DFT results

r²SCAN+rVV10 gives C6H14N4O6 (P21/c, no. 14) an electron effective mass mn* (density of states) of 14 m_0, an effective density of states in the conduction band at room temperature of 1.4e+21 per cm³, an energy difference between the first and second conduction bands of 0.00 eV, a hole effective mass mh* of 8.3 m_0, a mdh* of 8.6 m_0 and an effective valence band density of states (300 K) of 6.3e+20 per cm³.
r2SCAN meta-GGA gives the strontium yttrium fluoride Sr4Y3F17 (P1, no. 1) an electron effective mass mn* (density of states) of 1.0 m_0, an effective density of states in the conduction band at room temperature of 2.6e+19 per cm³, an energy difference between the first and second conduction bands of 0.61 eV, a mdh* of 29 m_0, an effective valence band density of states (300 K) of 3.8e+21 per cm³ and a VB1–VB2 splitting of 0.01 eV.